Computed values

Compound  Space group  System  Method  Remark  Result
Ta(110) at a terrace loading of 0.8 F/nm²  -  etch step *TaF2 + *F → TaF3(g) (the Ta is an adatom, and takes F from the terrace), 1.23 nm² surface cell  r²SCAN+rVV10  not checked against measurements; a structure isn't fully relaxed  energy of reaction with the products at infinite separation 4.73 eV; desorption energy of the volatile product 3.86 eV; negative of the adsorption energy of the gaseous product in its most stable adsorbed form found 3.97 eV
reactant complex of the gas-phase protolysis TiCp(OH)2Cl + H2O → TiCp(OH)3 + HCl  -  multiplicity = 1  PBE0-D3(BJ)//ωB97X-D3(BJ)  not checked against measurements  298 K enthalpy referenced to the isolated reactants -32.6 kJ mol⁻¹
MgO  Fm-3m  interstitial Pd, in the lowest form on its migration path  r2SCAN  not checked against measurements  relaxation volume ΔV_rel of the 0 charge state 32.7 Å3
LaF3(0001)  -  ligand transfer F* + SiF2Cl2 → Cl* + SiF3Cl, which hands Cl to a top La atom (originally bonded to 9 F), 1.33 nm² surface cell  ωB97M-V//r²SCAN+rVV10  r2SCAN+rVV10 missed its lab check on barriers; a higher saddle may lie on the way; other bonds change too; the saddle covers only a later part of the step  transition-state energy vs. reactants at infinite separation -0.46 eV
Ni-substituting Cu at the [001] symmetric tilt Σ5 (210) grain boundary in CsCl-type NiAl  -  solute swapped for a Ni atom 2.7 Å from the plane of the boundary, one per 0.73 nm² of boundary area  r2SCAN  not checked against measurements  segregation energy relative to a substitutional site in bulk NiAl (negative = favorable segregation) -0.05 eV
aqueous Ge-O scission with the HF/H3O⁺ pair as the etchant (GeCl2(OH)-OGeH3 cluster for GeO2)  -  associative reaction path, 1 M etchant as a preformed complex, 3 added explicit waters  ωB97M-V/SMD//B3LYP-D4  this method missed its lab check  G(reactant complex) − G(separated reactants) at 25 °C 23.6 kJ mol⁻¹
In-Ga-Zn oxide (amorphous, 2:1:3 metal atomic ratio)  -  In atom (bonded to 6 O; to 5 O without the defect; 3.89 Å from the defect) at interstitial H (charge +1; as a hydroxyl; nearest metals Zn at 2.5 Å, Zn at 2.5 Å, Zn at 2.6 Å, In at 2.7 Å and In at 3.2 Å)  HSE06 on r²SCAN geometries  such values missed their lab check, which had only other elements; a learned potential made the glass; includes a lasting rearrangement of the glass  nuclear quadrupole interaction constant C_Q(¹¹⁵In) 98 MHz
(101) surface of α-cristobalite SiO2 with 4.9 Q³ silanols/nm²  -  band of the Si-O stretch of O bonded to Mo and Si (mixed with the Mo-O stretch of O bonded to Mo and Si; rock of CH3 bonded to C; one mode per cell) at the reacting site after the step O-MoCl4* + AlEt3 → O-MoEtCl3* + AlEt2Cl (earlier: MoCl5 binds at O-H and loses Cl as HCl), cell area 1.6 nm²  rev-vdW-DF2  such values missed their lab check in r2SCAN+rVV10; the product may have lower forms  harmonic normal-mode frequency 915 cm⁻¹
Ge at the (11-21)[1-100] symmetric tilt grain boundary in hcp Ru  -  one solute atom per 0.84 nm²  PBEsol  only its sign in r2SCAN was checked against measurements  Δ(2γ_int) per solute atom in the Rice-Wang model, solute in the as-cleaved position (negative = embrittling) -1.86 eV
the reaction cyclo[CCH2CH2CHCHCH2CHCH]* + O* → cyclo[CCH2CH2CHCCH2CHCH]* + OH* on Rh(100)  -  -  harmonic transition-state theory on rev-vdW-DF2  this method missed its lab check on barriers  log10 of the forward rate constant in site⁻¹ s⁻¹ at 200 °C and unit coverages 1.4; log10 of the forward rate constant in site⁻¹ s⁻¹ at 300 °C and unit coverages 3.4; log10 of the forward rate constant in site⁻¹ s⁻¹ at 400 °C and unit coverages 4.9; log10 of the backward rate constant in site⁻¹ s⁻¹ at 300 °C and unit coverages 1.4
(111)-oriented TiN with one NH on every N site of the next growth layer  -  N atom (in C8H24N4Ta; bonded to 2 C and Ta; accepting an H bond from N; one of 4 alike) of the adsorbed product of the step N-H* + Ta(NMe2)5 → N-Ta(NMe2)4* + HNMe2, adsorbed at an areal density of 1.08/nm²  r²SCAN ΔSCF on r²SCAN+rVV10 geometries  its lab check passed, but had no case like this; an idealized termination; the product may have lower forms; the hole is probably overscreened in this small cell  N 1s core-level binding energy relative to EF (calibrated against one experimental peak) 398.34 eV; N 1s binding energy shift relative to the substrate peak 1.13 eV; final-state contribution to the N 1s core-level shift relative to the substrate peak 1.45 eV
disilicon dinitride oxide  Cmc21, no. 36  (N_O–O_N) defect complex, charge +1, spin 1/2, about C1 symmetry, nucleus: N with 2 Si at 1.66 to 1.70 Å, part of the defect and with the most spin  PBEsol on HSE06 geometries  -  isotropic ¹⁴N hfcc 18.6 MHz; axial part b of the ¹⁴N hyperfine interaction (A∥ = a_iso + 2b) 30.0 MHz; ¹⁴N NQCC 4.06 MHz; local spin population from Voronoi analysis 0.656 electrons
fifth transition state in the aqueous cleavage of the Si-Si bond of SiF3-SiH2OH (a cluster model of silicon) by HF2⁻  -  3 further explicit waters, etchant at 1 mol/L, associative path; at this point: 3 H transfers  ωB97M-V/SMD//B3LYP-D4  -  partial charge on the central Si from IAO population analysis 1.99 e; IAO charge on the leaving Si 0.34 e
cubic gallium phosphide  -  Pt_Ga defect, charge -3, atom: Ga with 4 P at 2.30 to 2.39 Å, 3.8 Å from the defect  r²SCAN ΔSCF  such values missed their lab check, which had only other elements; one k-point can split like atoms by about 0.3 eV  Ga 2p core-level binding energy shift from the defect-free crystal -1.09 eV; initial-state contribution to the Ga 2p core-level shift relative to the perfect crystal -1.01 eV; final-state contribution to the Ga 2p core-level shift relative to the perfect crystal -0.08 eV
Σ9 (221)[1-10] symmetric tilt grain boundary in fluorite CoSi2 with Co at the Si site  -  solute coverage of 2.36 nm⁻²  LDA  a lower, rearranged form isn't counted; the functionals differ on the solute's moment  magnetic moment of the Co impurity 0.00 Bohr magnetons
sphalerite (zinc sulfide)  -  P_S defect, net magnetization 1 μB (q = +2), 0 μB (q = +1)  r2SCAN  one charge is never the lowest (negative U); the spin is unsure; one charge would lose its carrier to a band  ΔQ (+2/+1) 3.79 amu^½ Å; largest atom displacement on changing charge state, +2/+1 0.35 angstrom
non-crystalline Ga-Zn oxide of metal composition Ga:Zn = 1:5  -  Ga atom (neighbours O at 1.82, 1.83 and 1.85 Å; nearest metal Zn at 2.68 Å; 2.71 Å from the defect) at an O vacancy holding one H (charge 0; as H on metal; the missing O was bonded to 1 Ga and 2 Zn; nearest metals Zn at 1.8 Å, Zn at 2.1 Å, Zn at 2.7 Å, Ga at 2.7 Å and Zn at 2.8 Å)  r2SCAN  not checked against measurements; a learned potential made the glass; this method's Ga and In couplings were 30 to 70% too small in two measured radicals; the isotropic part lacks core polarization; this form is never the stable one in HSE06  isotropic hyperfine coupling a_iso of gallium-69 806 MHz; ⁶⁹Ga principal hyperfine coupling (smallest in magnitude) 754 MHz; intermediate-magnitude principal component of the gallium-69 hyperfine interaction 765 MHz; ⁶⁹Ga hyperfine coupling Azz (largest-magnitude principal value) 898 MHz
the reaction Si3H8* → SiH3SiHSiH3* + H* on Si-terminated C54-TiSi2(111) precovered with 4.4 CH3CH(CH3)O per nm²  -  1.36 nm² cell  RPBE//rev-vdW-DF2  the layer has a lower arrangement that the search missed; the surface itself rearranges; counts from the reactant's rearranged layer; the top may be too high, as its layer is in a higher form than the reactant's; the search may have missed a lower arrangement of the layer  saddle-point energy with respect to the gaseous reactant 3.40 eV
aqueous oxidation of the Si-P bond of SiH2(OH)-PH2 (a cluster model of phosphorus-doped silicon) by H2O2 with HCl  -  3 further explicit waters, etchant at 1 mol/L, its parts already together, a second alternative to the lowest path found, multistep oxidation  LC-ωPBE-D3(BJ)/SMD//B3LYP-D4  this method missed its lab check  activation free energy at 25 °C (largest rise from the reactants or any earlier minimum) 120.0 kJ mol⁻¹
an O vacancy near the interface of amorphous ZrO2 on amorphous Al2O3  -  2.0 Å into the amorphous ZrO2 from interface 1, at a site bonded to 3 Zr  HISS  one site in one model; a nearby site is lower; a lower state of another sort isn't counted; not converged with the cell's size; the same calculation in HSE06 missed its lab check  disproportionation energy U_eff for 2 D^q → D^(q+1) + D^(q−1), q = 0 0.55 eV
the reaction SiF2CH3* → SiFCH3* + F* on Pt(111)  -  -  optB88-vdW//rev-vdW-DF2  the same calculation in rev-vdW-DF2 missed its lab check  activation barrier relative to the adsorbed reactant 1.68 eV
Al-substituting Mo at the [001] symmetric tilt Σ5 (210) grain boundary in CsCl-type RuAl  -  solute at the Al site with the most free volume, 1 atom per 1.19 nm²  r2SCAN  not checked against measurements  segregation energy relative to a substitutional site in bulk RuAl (negative = favorable segregation) -0.01 eV
rutile SnO2  P42/mnm  Cr on Sn's site, charge -1, spin 3/2, about D2h symmetry, nucleus: O with 3 Sn at 2.06 Å, 3.81 Å from the atom with the most spin, mean of 4 alike  r²SCAN on HSE06 geometries  in a test radical the isotropic part was over 25% off the all-electron value  ¹⁷O A_iso -1.43 MHz; electron–nuclear dipolar coupling constant T for ¹⁷O (A∥ = A_iso + 2T) -0.21 MHz
non-crystalline In-Zn oxide of metal composition In:Zn = 1:5  -  Zn atom (with a share of the trapped electrons; neighbours O at 2.00, 2.08 and 2.18 Å; nearest metal Zn at 2.53 Å; 1.83 Å from the defect) at an O vacancy holding one H (charge -1; as H on metal; the missing O was bonded to 4 Zn; nearest metals Zn at 1.7 Å, Zn at 1.8 Å, Zn at 1.9 Å, Zn at 2.1 Å and Zn at 3.2 Å)  r²SCAN ΔSCF  not checked against measurements; a learned potential made the glass; it may ionize in a larger cell; metals trap two of the electrons, and in HSE06 such forms are almost never as stable as charge +1; without the cell's charged background, about 0.2 eV higher per unit of positive charge  zinc 2p core-level binding energy minus its mean value in the film without defects -0.32 eV
monoclinic ZrO2  P21/c  Si on Zr's site next to Sr on Zr's site, charge -2, C1 symmetry, local vibrational mode: the 3rd highest of 3, mainly a stretch of O-Si  RPBE at r²SCAN's lattice  its lab check passed, but had no case like this; the structure may be metastable in r2SCAN  mode frequency (harmonic) 836 cm⁻¹
bilayer of GaSe-type Ga2SSe (S-Ga-Ga-Se from the bottom) with its upper layer shifted 5/12 of the cell's long diagonal from AbbA AccA stacking  -  sites lettered from the bottom, anions in capitals, AbbA BaaB is at 1/3  r²SCAN+rVV10  not checked against measurements  stacking energy relative to AbbA BaaB 7.49 meV per unit cell; vertical separation between the closest atomic planes of neighboring layers 3.330 angstrom; dipole potential step (upper vacuum relative to lower vacuum) 426.1 mV
AlMe2(OiPr) adsorbed on θ-TaN(0001), with a full layer of NH in the places of the next N  -  associative (non-dissociative) adsorption at 1.12 nm⁻²  r²SCAN+rVV10  an idealized termination  closest bonding distance of adsorbate Al to surface N 2.00 angstrom; smallest H-acceptor separation among surface-donated N-H···O hydrogen bonds 1.77 angstrom; largest Δr(Al–O) upon adsorption 0.070 angstrom; largest Δr(Al–C) upon adsorption 0.057 angstrom
4H-silicon carbide  -  (Ti_Si–C_i) defect complex, 4H polytype, charge -1, spin 1/2, on the quasi-cubic site of Si, about Cs symmetry, nucleus: C with 4 Si at 1.83 to 1.90 Å, 2.61 Å from the atom with the most spin, mean of 2 alike  r²SCAN on HSE06 geometries  in a test radical the isotropic part was over 25% off the all-electron value  A_iso(¹³C) 25.1 MHz; b(¹³C) (where A∥ = a + 2b) 2.35 MHz
shorted metal-ferroelectric-metal structure of Pca2_1 ZrO2(001) with N-terminated HfN(111) as top and bottom electrodes  -  monodomain film of 8 cation layers, rocksalt HfN electrodes strained to the film lattice, sharp interfaces, P relative to cubic fluorite  PBEsol on r²SCAN+rVV10 geometries  the same calculation in HSE06 missed its lab check; an electrode reconstructed  electron barrier height for polarization directed away from the interface 1.73 eV; EC − EF at the interface that the polarisation points towards 1.88 eV; depth of the valence-band maximum below the electrode Fermi level (P away from the interface) 2.12 eV; hole injection barrier at the electrode to which the polarization points 1.97 eV
hydroxylated m-HfO2(-111) slab with 2.3 singly coordinated and 2.3 bridge-bonded OH groups per nm² of surface  -  surface Hf atom (bonded to 6 O and H, and to C of the adsorbate; 1.8 Å below the adsorbate-free surface's top heavy atom) beside intact adsorbed AlHMe2, adsorbed at an areal density of 0.76/nm²  r²SCAN ΔSCF on r²SCAN+rVV10 geometries  its lab check passed, but had no case like this; a bond of the surface opens; less sure for a transition metal in a compound  Hf 4f7/2 binding energy shift relative to the substrate peak 0.10 eV; initial-state contribution to the Hf 4f7/2 core-level shift relative to the substrate peak 0.06 eV; final-state contribution to the Hf 4f7/2 core-level shift relative to the substrate peak 0.04 eV
CuCl(110)  -  reaction Cu(SMe2)2* + Cl* → Cu vacancy + CuCl(SMe2)2(g) at a top Cu atom (originally bonded to 3 Cl), 1.60 nm² cell  HSE06-D3(BJ)//r²SCAN+rVV10  not checked against measurements; the whole slab distorted, so it may not be the real surface  energy required for desorption of the etch product 2.42 eV
amorphous In-Ga-Zn oxide (In:Ga:Zn = 3:1:1)  -  In atom (bonded to 5 O; 3.52 Å from the defect) at an O vacancy (charge +2; the missing O was bonded to 2 In and 1 Ga; nearest metals Ga at 2.1 Å, In at 2.2 Å, In at 2.3 Å, In at 3.1 Å and Zn at 3.4 Å)  LAK on r²SCAN geometries  such values missed their lab check, which had only other elements; a learned potential made the glass  nuclear quadrupole interaction constant C_Q(¹¹⁵In) -238 MHz